DFT results

| Compound | Space group | System | Method | Electron affinity [eV] |
|---|---|---|---|---|
| rhombohedral NaYO₂ | R-3m | (11-20) surface, 3.4 Å thick film | HSE06@PBE | 1.52 |